Simulation summary

r2SCAN+DMFT at 600 K with no U on the anions and a fixed double counting, paramagnetic, from the conductivity under 0.5 eV run on WVO4 (space group Cmmm), double counting: fixed, bands: r2scan, kelvin: 600, wavelength: 633 (remark: as a metal, which may be false) finished: ħω_p (DMFT, σ(ω) integrated from 0 to 0.5 eV) = 2.52 eV
r²SCAN run on MoV2(01-12) (space group P-3m1) finished: work function = 4.4 eV